r²SCAN+rVV10 run on Cs3CeY2Te6 in C2/m finished: volume per atom = 40.0 A^3/atom
r2SCAN meta-GGA run on Sr2Mg2Zn3 in C2/m, No. 12 finished: shortest Zn–Zn distance = 2.62 angstrom, Mg–Zn nearest-neighbor distance = 2.71 angstrom, Sr–Zn nearest-neighbor distance = 3.28 angstrom
r2SCAN meta-GGA run on Tb6Co2Ga in Immm, No. 71 finished: 5d-projected local density of states at the Fermi level per eV per terbium atom = 0.55, 3d-projected local density of states at the Fermi level per eV per cobalt atom = 0.42, 4s-projected local density of states at the Fermi level per eV per gallium atom = 0.031, 4p-projected local density of states at the Fermi level per eV per gallium atom = 0.30
r2SCAN meta-GGA run on Co2C in Pnnm finished: shear modulus of elasticity = 115 GPa, Young modulus = 298 GPa, Poisson's ratio σ = 0.30, density = 7.98 g/cm3, bulk modulus under hydrostatic loading = 245 GPa, universal anisotropy index A^U = 0.27 [experiment: density = 7.76 g/cm³]